Computed values

| Compound | Symmetry | System | Theory | Remark | Result |
|---|---|---|---|---|---|
| 5-atom Sb cluster on TiN(111) capped by 1 ML NH occupying the N sites of the following layer | - | lowest-energy structure found, unreacted with the surface | r2SCAN+rVV10 | this method missed its lab check; the intact adatom is only metastable; an idealized termination | cluster binding energy per atom vs. separated adatoms on the surface (positive = bound) 1.83 eV; detachment energy of one atom to an isolated adatom 1.66 eV |
| InAlP2 (P-4m2) with Be on 12.5% of the In sites (1.4×10²¹ cm⁻³) | - | ordered alloy, periodic array of neutral dopants, at the undoped r2SCAN lattice, no spin-orbit coupling | HSE06 on r2SCAN geometries | this method missed its lab check | optical effective mass along c of the undoped host in the rigid-band approximation at the same hole concentration 0.690 m_e; m*_opt ⊥ c (rigid-band model of the undoped host at the same hole density) 0.656 m_e |
| 4H-SiC | - | F_C–Si_C complex, 4H polytype, charge -1, on the C site with 4 Si at 1.89 Å, atom: C with 4 Si at 1.83 to 1.90 Å, 3.9 Å from the defect | HSE06 ΔSCF on r2SCAN geometries | such values missed their lab check | C 1s BE shift referenced to the same crystallographic site in the pristine host -0.78 eV; ΔEB(C 1s) relative to the perfect-crystal C site average -0.81 eV |
| wurtzite AlN | P6_3mc | Hf_Al–V_Al complex, charge +1, spin 3/2, about Cs symmetry, nucleus: Al with 4 N at 1.87 to 1.88 Å, 1.87 Å from the atom with the most spin, mean of 2 alike | DD-PBE0 on HSE06 geometries | the ground state is unsure | ²⁷Al quadrupolar coupling constant -2.45 MHz; integrated spin magnetization in the atom's Voronoi volume 0.000 electrons |
| an extra La atom in amorphous SiOₓ with x = 1.75 | - | charge +1, mean over cells | r²SCAN | not checked against measurements; the glass is a bond-switching model; a lower path may be missing | barrier to diffuse 10 Å from its lowest-energy site 2.91 eV |
| non-crystalline In–Ga–Zn oxide with [In]:[Ga]:[Zn] = 2:1:3 | - | O atom (bonded to 1 In, 1 Ga and 2 Zn at 1.84 to 2.54 Å), no defects, quench #3 | HSE06 on r2SCAN geometries | such values missed their lab check; a learned potential made the glass | nuclear quadrupole coupling constant C_Q of ¹⁷O 3.04 MHz |
| TiSi2 | Cmcm | He trapped at a vacancy of Si, the lowest of the inequivalent Si sites | r²SCAN | not checked against measurements | log10 of the vacancy concentration per host atom required to trap 50% of the He at 100 °C -33.5; log10 of the vacancy concentration per host atom required to trap 50% of the He at 400 °C -19.1; log10 of the vacancy concentration per host atom required to trap 50% of the He at 800 °C -12.4 |
| surface reaction HCHO* → CH2* + O* over η2-CuAl(001) (Al/Cu termination, b < c < a setting) | - | - | RPBE//rev-vdW-DF2 | - | reaction barrier measured from the adsorbed reactant 1.03 eV; apparent activation barrier, referenced to the gas-phase reactant -0.56 eV |
| F at a subsurface interstitial site of FM Co(0001) | - | F coverage 10.5 atoms/nm² (5 per cell), most weakly bound atom at its most stable site 2.15–4.3 Å below the surface, the rest staying adsorbed | rev-vdW-DF2 | this method missed its lab check on pure metals; metastable, as a structure with a displaced host atom lies lower; reference state: metastable, as a structure with another adatom moved lies lower | energy with respect to surface-adsorbed F 4.20 eV |
| zincblende GaAs | - | N_As–S_As complex, charge 0, spin 1/2, about Cs symmetry, nucleus: Ga with 1 N at 2.08 Å, 2 As at 2.55 Å and 1 S at 2.72 Å, with the most spin | DD-PBE0 on HSE06 geometries | this charge is never the stable one; probably depends on the cell's size | integrated spin magnetization in the atom's Voronoi volume 0.188 electrons |
| V_Si near the fully strained Si0.5Ge0.5/Si(001) heterointerface | - | 4.8 Å into the Si from interface 1, at a site bonded to 4 Si, Fermi level at the VBM of Si0.5Ge0.5, against Si | r²SCAN | one site in one model; a nearby site is lower; a lower state of another sort isn't counted; not checked against measurements | E^f (q = +2) 4.82 eV |
| non-crystalline In-Zn oxide of metal composition In:Zn = 1:3 | - | O atom (bonded to 1 In and 2 Zn; 1.62 Å from the defect) at interstitial H (charge -1; as a hydroxyl; nearest metals Zn at 2.3 Å, Zn at 2.4 Å, Zn at 2.4 Å, In at 2.7 Å and Zn at 2.8 Å) | HSE06 on r2SCAN geometries | such values missed their lab check; a learned potential made the glass; it may ionize in a larger cell; metals trap two of the electrons, and in HSE06 such forms are almost never as stable as charge +1; includes a lasting rearrangement of the glass | nuclear quadrupole coupling constant C_Q of ¹⁷O 3.10 MHz |